| crystal | space group | case | method | remark | result |
|---|---|---|---|---|---|
| gas-phase dissociative electron attachment e⁻ + Hf(CH2tBu)Cl3 → Hf(CH2tBu)Cl2 + Cl⁻ | - | - | PBE0-D3(BJ)//ωB97X-D3(BJ) | not checked against measurements | thermodynamic threshold (T = 0 K) 1.82 eV |
| chlorine-passivated (2×1) reconstruction of the germanium (001) surface, outside the reaction site | - | reaction SiHCl3(g) → SiHCl2* + Cl* (dissociative adsorption) at the two atoms of one dimer (bare Ge and bare Ge), 2.56 nm² supercell | transition-state theory on RPBE//r²SCAN+rVV10 | r2SCAN+rVV10 missed its lab check on barriers | base-10 logarithm of the per-site rate (s⁻¹, per free site) of barrier crossing from the gas at 1 Torr and 300 °C -8.9; base-10 logarithm of the per-site rate (s⁻¹, per free site) of barrier crossing from the gas at 1 Torr and 400 °C -7.5; base-10 logarithm of the per-site rate (s⁻¹, per free site) of barrier crossing from the gas at 1 Torr and 500 °C -6.4 |
| BaAg2Sn2 | I4/mmm | r2SCAN structure | LAK | - | resistivity–mean free path product for transport along a, constant-λ approximation 19.2 ×10⁻¹⁶ Ω m²; c-axis ρ₀λ figure of merit in the constant-mean-free-path approximation 13.0 ×10⁻¹⁶ Ω m²; ρ×λ figure of merit (constant mean free path, from the isotropic average of the conductivity tensor) 16.6 ×10⁻¹⁶ Ω m² |
| La3Pd4Si4 | Immm | r2SCAN structure, axes a < b < c | r²SCAN | - | ballistic conductance per unit area across the (111) plane 0.488 ×10¹⁵ S/m² |
| NH₃ adsorbate on the Si termination of TiSi(210) (axis convention b < c < a) | - | - | optB88-vdW//rev-vdW-DF2 | the same calculation in rev-vdW-DF2 missed its lab check | adsorption energy ΔE_ads (exothermic negative) -1.21 eV |
| 6-layer WSe₂ with AbA BcB AbA BcB AbA BcB stacking | - | bottom-up stacking notation, uppercase anions | rev-vdW-DF2 with spin-orbit coupling | not checked against measurements | mean on-site electrostatic potential of layer 2 with respect to that of layer 1 (layers labeled from the bottom) -40.4 mV; mean on-site electrostatic potential of layer 3 with respect to that of layer 2 (layers labeled from the bottom) 49.6 mV; mean on-site electrostatic potential of layer 4 with respect to that of layer 3 (layers labeled from the bottom) -49.4 mV; mean on-site electrostatic potential of layer 5 with respect to that of layer 4 (layers labeled from the bottom) 49.4 mV; mean on-site electrostatic potential of layer 6 with respect to that of layer 5 (layers labeled from the bottom) -60.0 mV |
| gaseous AlH3(thf) | - | name: trihydrido(tetrahydrofuran)aluminium | ωB97X-D3(BJ) | - | vibrational zero-point energy 3.833 eV |
| atomic Cl adsorbed on fluorinated bixbyite Y2O3(111), with 9.3 F per nm² | - | 0.52 adsorbates per nm² | r²SCAN+rVV10 | not checked against measurements; a self-trapped state could be lower; the gap nearly closes, so it's sensitive to the cell and method; one of several forms of this termination | adsorbate binding energy Eb (more negative = stronger binding) -1.33 eV; energy of adsorption from half an isolated Cl₂ molecule -0.02 eV |
| InSb | No. 216 | titanium replacing indium at the intrinsic stacking fault on the (111) plane, q = +1, with respect to the same defect in the bulk on the polar fault's low-energy side | r²SCAN (VASP) | not checked against measurements; uncertain by about 0.005 eV from the potential step across the fault | E_seg (hexagonal stacking, 0.5 Å from the fault midplane toward the cation face) -0.078 eV; site energy at 3.3 Å from the fault center toward the anion face (hexagonal stacking) -0.058 eV; E_seg (cubic stacking, 4.3 Å from the fault midplane toward the cation face) -0.019 eV; relative energy of the site in a cubic-stacked layer 7.1 Å from the fault centre towards the anion-terminated face 0.010 eV |
| Ti₃B₄ | No. 71 | - | r²SCAN + Boltzmann transport | this method missed its lab check | ρa(673 K), phonon-limited 24.2 μΩ cm; ρph along the b axis at 673 K 49.8 μΩ cm; ρph along the c axis at 673 K 53.4 μΩ cm; phonon-limited electrical resistivity at 673 K, averaged over directions 37.5 μΩ cm |
| Langmuir–Hinshelwood step CoCl* + H* → Co* + HCl* on Si-terminated CoSi₂(111) | - | - | RPBE//rev-vdW-DF2 | this method puts whole depositions too far uphill | surface reaction energy ΔE, each adsorbate in its own cell 0.83 eV |
| underdense amorphous InGaZnO₄ of density 5.24 g/cm³ | - | O atom (bonded to 2 In and 1 Ga; 2.74 Å from the defect) at an O vacancy (charge 0; the missing O was bonded to 2 In and 1 Ga; nearest metals In at 1.7 Å, In at 1.8 Å, Ga at 2.2 Å, Ga at 2.9 Å and In at 3.4 Å) | LAK on r²SCAN geometries | such values missed their lab check; a learned potential made the glass | ¹⁷O quadrupole coupling C_Q (eQV_zz/h) 3.46 MHz |